First-principles data

NbWS₄ (P2/m, #10)
functional: rVV10
remark: doubtful: the cell and its end members may not have kept one structure
energy of mixing from NbS2 and WS2 in the P-3m1 structure: -0.565 meV/atom

Nb₃WS₈ (C2/m, #12)
functional: r²SCAN+D3(BJ)
remark: doubtful: the cell and its end members may not have kept one structure
energy of mixing from NbS2 and WS2 in the P-3m1 structure: 3.957 meV/atom